Task: estimate the r2SCAN+rVV10 result for La2RhIn (P4/mmm).
Answer: formation energy from the elements -0.6 eV atom⁻¹